| Formula | Symmetry | Functional | Result |
|---|---|---|---|
| Zr₅Co₄Cu intermetallic | P4/mmm | PET-OMat-S (machine-learned potential) | bulk modulus B0 127 GPa |
| BaYSe₂F | P4/mmm | r²SCAN | electron effective mass m* 0.35 m_e |
| tungsten chromium oxide WCrO₄ | Immm | r²SCAN | atomic volume 10 Å3/atom |
| Li2SrSnTe3Se | Cm | r2SCAN+D3(BJ)-ATM | hole effective mass mh* harmonically averaged over directions 0.602 m_e |